At the PBEsol level, LaAcTe in I4/mmm shows a logarithmic mean energy of the phonons that couple of 8.6 meV, a London penetration depth without defects of 77 nm, a coherence length without defects of 74 nm, a spread of the superconducting gap over the Fermi surface of 75 % and a product of λ and the phonons' mean square energy of 76 meV². According to PBEsol, Ac₂Cu in I4/mmm has a logarithmic mean energy of the phonons that couple of 6.0 meV, a London penetration depth without defects of 72 nm, a coherence length without defects of 52 nm, a spread of the superconducting gap over the Fermi surface of 22 % and a product of λ and the phonons' mean square energy of 51 meV². According to PBEsol, CuBe in Cmcm has a logarithmic mean energy of the phonons that couple of 27.9 meV and a product of λ and the phonons' mean square energy of 471 meV². According to PBEsol, RhGaGe in F-43m has a logarithmic mean energy of the phonons that couple of 3.8 meV, a London penetration depth without defects of 55 nm, a coherence length without defects of 17 nm, a spread of the superconducting gap over the Fermi surface of 13 % and a product of λ and the phonons' mean square energy of 179 meV². According to PBEsol, ZnAl₂ in P-3m1 has a logarithmic mean energy of the phonons that couple of 18.5 meV, a London penetration depth without defects of 21 nm, a coherence length without defects of 1295 nm, a spread of the superconducting gap over the Fermi surface of 28 % and a product of λ and the phonons' mean square energy of 283 meV². According to PBEsol, titanium monotelluride in P4/nmm has a logarithmic mean energy of the phonons that couple of 14.1 meV and a product of λ and the phonons' mean square energy of 118 meV². At the PBEsol level, 1T-RhTe2 in P-3m1 shows a logarithmic mean energy of the phonons that couple of 9.8 meV, a London penetration depth without defects of 47 nm, a coherence length without defects of 206 nm, a spread of the superconducting gap over the Fermi surface of 42 % and a product of λ and the phonons' mean square energy of 124 meV². At the PBEsol level, Hf2Zn in I4/mmm shows a logarithmic mean energy of the phonons that couple of 11.5 meV, a London penetration depth without defects of 55 nm, a coherence length without defects of 666 nm and a product of λ and the phonons' mean square energy of 89 meV². According to PBEsol, Y2C2S in C2/m has a logarithmic mean energy of the phonons that couple of 25.8 meV, a London penetration depth without defects of 50 nm, a coherence length without defects of 583 nm, a spread of the superconducting gap over the Fermi surface of 30 % and a product of λ and the phonons' mean square energy of 913 meV². At the PBEsol level, LiLuTl₆ in Fm-3m shows a logarithmic mean energy of the phonons that couple of 5.6 meV, a London penetration depth without defects of 43 nm, a coherence length without defects of 294 nm, a spread of the superconducting gap over the Fermi surface of 14 % and a product of λ and the phonons' mean square energy of 46 meV². According to PBEsol, Ra₃Au₂ in P4/mbm has a logarithmic mean energy of the phonons that couple of 4.8 meV and a product of λ and the phonons' mean square energy of 6 meV². According to PBEsol, YScTeSe in R3m has a logarithmic mean energy of the phonons that couple of 13.3 meV, a London penetration depth without defects of 74 nm, a coherence length without defects of 3522 nm and a product of λ and the phonons' mean square energy of 97 meV².